compound, space group, system, theory, remark, result
K2Ti4O9, C2/m, temperature: 300, r2SCAN+U, -, "lattice thermal conductivity along the most conductive direction at 300 K (BTE, r2SCAN+U) 4.02 W/mK; r2SCAN+U BTE mean phonon thermal conductivity at 300 K neglecting phonon-isotope scattering 2.46 W/mK; four-phonon contribution to the total scattering rate of heat-carrying phonons at 300 K (BTE, r2SCAN+U) 12.0 %; phonon mean free path at 50% cumulative lattice thermal conductivity at 300 K (BTE, r2SCAN+U) 5.5 nm; a-axis lattice thermal conductivity κ_lat at 300 K (r2SCAN+U, phonon BTE) 1.24 W/mK; lattice thermal conductivity along the b axis at 300 K (BTE, r2SCAN+U) 4.02 W/mK"
CuBe2CrO4, P-3m1, temperature: 300, r2SCAN+U, without scattering by spins, "lattice thermal conductivity along the most conductive direction at 300 K (BTE, r2SCAN+U) 90.64 W/mK; r2SCAN+U BTE mean phonon thermal conductivity at 300 K neglecting phonon-isotope scattering 82.60 W/mK; a-axis lattice thermal conductivity κ_lat at 300 K (r2SCAN+U, phonon BTE) 90.64 W/mK; lattice thermal conductivity along the b axis at 300 K (BTE, r2SCAN+U) 90.64 W/mK; κph ∥ c (300 K, BTE, r2SCAN with Hubbard U) 54.93 W/mK"
CuGa2O4, I4_1/amd, temperature: 300, r2SCAN+U, without scattering by spins, "lattice thermal conductivity along the most conductive direction at 300 K (BTE, r2SCAN+U) 3.80 W/mK; r2SCAN+U BTE mean phonon thermal conductivity at 300 K neglecting phonon-isotope scattering 3.55 W/mK; a-axis lattice thermal conductivity κ_lat at 300 K (r2SCAN+U, phonon BTE) 3.80 W/mK; lattice thermal conductivity along the b axis at 300 K (BTE, r2SCAN+U) 3.80 W/mK; κph ∥ c (300 K, BTE, r2SCAN with Hubbard U) 3.02 W/mK"
MnV5Cl12, P-3m1, temperature: 300, r2SCAN+U+rVV10, without scattering by spins, "lattice thermal conductivity along the most conductive direction at 300 K (BTE, r2SCAN+U) 15.58 W/mK; r2SCAN+U BTE mean phonon thermal conductivity at 300 K neglecting phonon-isotope scattering 10.87 W/mK; a-axis lattice thermal conductivity κ_lat at 300 K (r2SCAN+U, phonon BTE) 15.58 W/mK; lattice thermal conductivity along the b axis at 300 K (BTE, r2SCAN+U) 15.58 W/mK; κph ∥ c (300 K, BTE, r2SCAN with Hubbard U) 0.76 W/mK"
MgFeAlO4, Imma, temperature: 300, r2SCAN+U, without scattering by spins, "lattice thermal conductivity along the most conductive direction at 300 K (BTE, r2SCAN+U) 33.17 W/mK; r2SCAN+U BTE mean phonon thermal conductivity at 300 K neglecting phonon-isotope scattering 32.33 W/mK; a-axis lattice thermal conductivity κ_lat at 300 K (r2SCAN+U, phonon BTE) 31.35 W/mK; lattice thermal conductivity along the b axis at 300 K (BTE, r2SCAN+U) 31.21 W/mK; κph ∥ c (300 K, BTE, r2SCAN with Hubbard U) 33.17 W/mK"
BaCo2MnO6, R-3, temperature: 300, r2SCAN+U, without scattering by spins, "lattice thermal conductivity along the most conductive direction at 300 K (BTE, r2SCAN+U) 39.65 W/mK; r2SCAN+U BTE mean phonon thermal conductivity at 300 K neglecting phonon-isotope scattering 28.84 W/mK; a-axis lattice thermal conductivity κ_lat at 300 K (r2SCAN+U, phonon BTE) 39.65 W/mK; lattice thermal conductivity along the b axis at 300 K (BTE, r2SCAN+U) 39.65 W/mK; κph ∥ c (300 K, BTE, r2SCAN with Hubbard U) 6.99 W/mK"
Mg11NiO12, P4/mmm, "temperature: 300, grain: 20", r2SCAN+U, without scattering by spins, "lattice thermal conductivity along the most conductive direction at 300 K (BTE, r2SCAN+U) 32.50 W/mK; r2SCAN+U BTE mean phonon thermal conductivity at 300 K neglecting phonon-isotope scattering 34.35 W/mK; a-axis lattice thermal conductivity κ_lat at 300 K (r2SCAN+U, phonon BTE) 32.50 W/mK; lattice thermal conductivity along the b axis at 300 K (BTE, r2SCAN+U) 32.50 W/mK; κph ∥ c (300 K, BTE, r2SCAN with Hubbard U) 29.71 W/mK"
BeWO4, P-43m, "temperature: 300, grain: 20", r2SCAN+U, -, "lattice thermal conductivity along the most conductive direction at 300 K (BTE, r2SCAN+U) 26.93 W/mK; r2SCAN+U BTE mean phonon thermal conductivity at 300 K neglecting phonon-isotope scattering 27.23 W/mK; four-phonon contribution to the total scattering rate of heat-carrying phonons at 300 K (BTE, r2SCAN+U) 3.4 %; phonon mean free path at 50% cumulative lattice thermal conductivity at 300 K (BTE, r2SCAN+U) 108.2 nm; a-axis lattice thermal conductivity κ_lat at 300 K (r2SCAN+U, phonon BTE) 26.93 W/mK; lattice thermal conductivity along the b axis at 300 K (BTE, r2SCAN+U) 26.93 W/mK"
CoMnCr4O8, F-43m, temperature: 300, r2SCAN+U, without scattering by spins, "lattice thermal conductivity along the most conductive direction at 300 K (BTE, r2SCAN+U) 39.50 W/mK; r2SCAN+U BTE mean phonon thermal conductivity at 300 K neglecting phonon-isotope scattering 39.80 W/mK; a-axis lattice thermal conductivity κ_lat at 300 K (r2SCAN+U, phonon BTE) 39.50 W/mK; lattice thermal conductivity along the b axis at 300 K (BTE, r2SCAN+U) 39.50 W/mK; κph ∥ c (300 K, BTE, r2SCAN with Hubbard U) 39.50 W/mK"
MgMn(BO3)2, R-3, temperature: 300, r2SCAN+U, without scattering by spins, "lattice thermal conductivity along the most conductive direction at 300 K (BTE, r2SCAN+U) 26.84 W/mK; r2SCAN+U BTE mean phonon thermal conductivity at 300 K neglecting phonon-isotope scattering 23.56 W/mK; a-axis lattice thermal conductivity κ_lat at 300 K (r2SCAN+U, phonon BTE) 26.84 W/mK; lattice thermal conductivity along the b axis at 300 K (BTE, r2SCAN+U) 26.84 W/mK; κph ∥ c (300 K, BTE, r2SCAN with Hubbard U) 15.27 W/mK"
Ge2VO6, P42/mnm, temperature: 300, r2SCAN+U, without scattering by spins, "lattice thermal conductivity along the most conductive direction at 300 K (BTE, r2SCAN+U) 33.10 W/mK; r2SCAN+U BTE mean phonon thermal conductivity at 300 K neglecting phonon-isotope scattering 27.96 W/mK; a-axis lattice thermal conductivity κ_lat at 300 K (r2SCAN+U, phonon BTE) 23.91 W/mK; lattice thermal conductivity along the b axis at 300 K (BTE, r2SCAN+U) 23.91 W/mK; κph ∥ c (300 K, BTE, r2SCAN with Hubbard U) 33.10 W/mK"
CuPtO2, Pmna, temperature: 300, r2SCAN+U, without scattering by spins, "lattice thermal conductivity along the most conductive direction at 300 K (BTE, r2SCAN+U) 57.71 W/mK; r2SCAN+U BTE mean phonon thermal conductivity at 300 K neglecting phonon-isotope scattering 53.12 W/mK; a-axis lattice thermal conductivity κ_lat at 300 K (r2SCAN+U, phonon BTE) 57.71 W/mK; lattice thermal conductivity along the b axis at 300 K (BTE, r2SCAN+U) 42.42 W/mK; κph ∥ c (300 K, BTE, r2SCAN with Hubbard U) 55.72 W/mK"
ZnNi3O4, Pm-3m, temperature: 300, r2SCAN+U, without scattering by spins, "lattice thermal conductivity along the most conductive direction at 300 K (BTE, r2SCAN+U) 28.82 W/mK; r2SCAN+U BTE mean phonon thermal conductivity at 300 K neglecting phonon-isotope scattering 29.49 W/mK; a-axis lattice thermal conductivity κ_lat at 300 K (r2SCAN+U, phonon BTE) 28.82 W/mK; lattice thermal conductivity along the b axis at 300 K (BTE, r2SCAN+U) 28.82 W/mK; κph ∥ c (300 K, BTE, r2SCAN with Hubbard U) 28.82 W/mK"
KLiV2Si4O12, C2/m, temperature: 300, r2SCAN+U, without scattering by spins, "lattice thermal conductivity along the most conductive direction at 300 K (BTE, r2SCAN+U) 12.42 W/mK; r2SCAN+U BTE mean phonon thermal conductivity at 300 K neglecting phonon-isotope scattering 8.28 W/mK; a-axis lattice thermal conductivity κ_lat at 300 K (r2SCAN+U, phonon BTE) 12.42 W/mK; lattice thermal conductivity along the b axis at 300 K (BTE, r2SCAN+U) 11.18 W/mK; κph ∥ c (300 K, BTE, r2SCAN with Hubbard U) 1.44 W/mK"
Cu3WO6, Pa-3, temperature: 300, r2SCAN+U, without scattering by spins, "lattice thermal conductivity along the most conductive direction at 300 K (BTE, r2SCAN+U) 1.57 W/mK; r2SCAN+U BTE mean phonon thermal conductivity at 300 K neglecting phonon-isotope scattering 1.58 W/mK; a-axis lattice thermal conductivity κ_lat at 300 K (r2SCAN+U, phonon BTE) 1.57 W/mK; lattice thermal conductivity along the b axis at 300 K (BTE, r2SCAN+U) 1.57 W/mK; κph ∥ c (300 K, BTE, r2SCAN with Hubbard U) 1.57 W/mK"
delafossite CuScO2, R-3m, "temperature: 300, grain: 20", r2SCAN+U, -, "lattice thermal conductivity along the most conductive direction at 300 K (BTE, r2SCAN+U) 32.39 W/mK; r2SCAN+U BTE mean phonon thermal conductivity at 300 K neglecting phonon-isotope scattering 24.96 W/mK; four-phonon contribution to the total scattering rate of heat-carrying phonons at 300 K (BTE, r2SCAN+U) 18.3 %; phonon mean free path at 50% cumulative lattice thermal conductivity at 300 K (BTE, r2SCAN+U) 60.7 nm; a-axis lattice thermal conductivity κ_lat at 300 K (r2SCAN+U, phonon BTE) 20.50 W/mK; lattice thermal conductivity along the b axis at 300 K (BTE, r2SCAN+U) 20.50 W/mK"
Mg2Ni3O6, C2, temperature: 300, r2SCAN+U, without scattering by spins, "lattice thermal conductivity along the most conductive direction at 300 K (BTE, r2SCAN+U) 4.68 W/mK; r2SCAN+U BTE mean phonon thermal conductivity at 300 K neglecting phonon-isotope scattering 4.24 W/mK; a-axis lattice thermal conductivity κ_lat at 300 K (r2SCAN+U, phonon BTE) 4.57 W/mK; lattice thermal conductivity along the b axis at 300 K (BTE, r2SCAN+U) 4.68 W/mK; κph ∥ c (300 K, BTE, r2SCAN with Hubbard U) 3.41 W/mK"
Ti5V2O13, P-1, temperature: 300, r2SCAN+U, without scattering by spins, "lattice thermal conductivity along the most conductive direction at 300 K (BTE, r2SCAN+U) 6.00 W/mK; r2SCAN+U BTE mean phonon thermal conductivity at 300 K neglecting phonon-isotope scattering 5.27 W/mK; a-axis lattice thermal conductivity κ_lat at 300 K (r2SCAN+U, phonon BTE) 5.65 W/mK; lattice thermal conductivity along the b axis at 300 K (BTE, r2SCAN+U) 5.34 W/mK; κph ∥ c (300 K, BTE, r2SCAN with Hubbard U) 4.65 W/mK"
Co3Mn7O11, P2_1, temperature: 300, r2SCAN+U, without scattering by spins, "lattice thermal conductivity along the most conductive direction at 300 K (BTE, r2SCAN+U) 2.87 W/mK; r2SCAN+U BTE mean phonon thermal conductivity at 300 K neglecting phonon-isotope scattering 2.20 W/mK; a-axis lattice thermal conductivity κ_lat at 300 K (r2SCAN+U, phonon BTE) 1.82 W/mK; lattice thermal conductivity along the b axis at 300 K (BTE, r2SCAN+U) 2.87 W/mK; κph ∥ c (300 K, BTE, r2SCAN with Hubbard U) 1.87 W/mK"
Ta2VO6, P42/mnm, temperature: 300, r2SCAN+U, without scattering by spins, "lattice thermal conductivity along the most conductive direction at 300 K (BTE, r2SCAN+U) 10.29 W/mK; r2SCAN+U BTE mean phonon thermal conductivity at 300 K neglecting phonon-isotope scattering 9.92 W/mK; a-axis lattice thermal conductivity κ_lat at 300 K (r2SCAN+U, phonon BTE) 10.29 W/mK; lattice thermal conductivity along the b axis at 300 K (BTE, r2SCAN+U) 10.29 W/mK; κph ∥ c (300 K, BTE, r2SCAN with Hubbard U) 9.15 W/mK"
Pt2VO6, C2/m, "temperature: 300, grain: 50", r2SCAN+U, without scattering by spins, "lattice thermal conductivity along the most conductive direction at 300 K (BTE, r2SCAN+U) 32.42 W/mK; r2SCAN+U BTE mean phonon thermal conductivity at 300 K neglecting phonon-isotope scattering 23.14 W/mK; a-axis lattice thermal conductivity κ_lat at 300 K (r2SCAN+U, phonon BTE) 17.95 W/mK; lattice thermal conductivity along the b axis at 300 K (BTE, r2SCAN+U) 32.42 W/mK; κph ∥ c (300 K, BTE, r2SCAN with Hubbard U) 19.18 W/mK"
V2O3F2, C2/m, temperature: 300, r2SCAN+U+rVV10, without scattering by spins, "lattice thermal conductivity along the most conductive direction at 300 K (BTE, r2SCAN+U) 10.66 W/mK; r2SCAN+U BTE mean phonon thermal conductivity at 300 K neglecting phonon-isotope scattering 5.48 W/mK; a-axis lattice thermal conductivity κ_lat at 300 K (r2SCAN+U, phonon BTE) 4.36 W/mK; lattice thermal conductivity along the b axis at 300 K (BTE, r2SCAN+U) 10.66 W/mK; κph ∥ c (300 K, BTE, r2SCAN with Hubbard U) 3.11 W/mK"
AgCuRh2O4, P-6m2, temperature: 300, r2SCAN+U, -, "lattice thermal conductivity along the most conductive direction at 300 K (BTE, r2SCAN+U) 64.88 W/mK; r2SCAN+U BTE mean phonon thermal conductivity at 300 K neglecting phonon-isotope scattering 56.40 W/mK; four-phonon contribution to the total scattering rate of heat-carrying phonons at 300 K (BTE, r2SCAN+U) 13.5 %; phonon mean free path at 50% cumulative lattice thermal conductivity at 300 K (BTE, r2SCAN+U) 80.9 nm; a-axis lattice thermal conductivity κ_lat at 300 K (r2SCAN+U, phonon BTE) 64.88 W/mK; lattice thermal conductivity along the b axis at 300 K (BTE, r2SCAN+U) 64.88 W/mK"
VO, Cmcm, temperature: 300, r2SCAN+U, without scattering by spins, "lattice thermal conductivity along the most conductive direction at 300 K (BTE, r2SCAN+U) 40.77 W/mK; r2SCAN+U BTE mean phonon thermal conductivity at 300 K neglecting phonon-isotope scattering 35.33 W/mK; a-axis lattice thermal conductivity κ_lat at 300 K (r2SCAN+U, phonon BTE) 40.77 W/mK; lattice thermal conductivity along the b axis at 300 K (BTE, r2SCAN+U) 33.56 W/mK; κph ∥ c (300 K, BTE, r2SCAN with Hubbard U) 31.58 W/mK"